First-principles data

At the DFT-r2SCAN level, an O atom (bonded to 1 In, 2 Ga and 1 Zn; 2.87 Å from the defect) at an O vacancy holding one H (charge +1; as H on metal; the missing O was bonded to 1 In and 2 Zn; nearest metals Zn at 1.8 Å, In at 2.2 Å, Zn at 2.9 Å, Ga at 3.1 Å and Ga at 3.2 Å) in amorphous InGaZnO4 of low density (5.24 g/cm³) (remark: not checked against measurements; a learned potential made the glass; without the cell's charged background, about 0.2 eV higher per unit of positive charge; with the core hole its sign may differ) shows an initial-state O 1s binding-energy shift (relative to its element's mean in the defect-free film) of 0.91 eV and an initial-state O 1s binding-energy shift (relative to the same atom without the defect) of 0.04 eV.